Calculations on orthorhombic ZnPd₂Pt [Pmmm] with PET-MAD-S 1.6 (machine-learned potential) yield a Debye temperature ΘD from the average sound velocity of 267.3 K.
With DFT (PBEsol), we obtain for orthorhombic ZnNiPdCa₂ [Imm2] a Debye temperature ΘD from the average sound velocity of 297.0 K.
With DFT (PBEsol), we obtain for orthorhombic ordered Sr₀.₅Ca₀.₅AgAuSi₂ [C222] a Debye temperature ΘD from the average sound velocity of 308.0 K.
With DFT (PBEsol), we obtain for BeAg2SnTe4 [I-42m] a Debye temperature ΘD from the average sound velocity of 176.8 K.
With DFT (PBEsol), we obtain for trigonal TlSbTeO₆ [P312] a Debye temperature ΘD from the average sound velocity of 264.7 K.
Calculations on tetragonal TiTlAuAg₂S₄ [P4̄2m] with PET-OMat-S (machine-learned potential) yield a Debye temperature ΘD from the average sound velocity of 128.8 K.
With DFT (PBEsol), we obtain for hexagonal RhIr [P6̄m2] a Debye temperature ΘD from the average sound velocity of 392.5 K.
With DFT (PBEsol), we obtain for trigonal Zn₃HgCd₂Te₆ [P3m1] a Debye temperature ΘD from the average sound velocity of 179.6 K.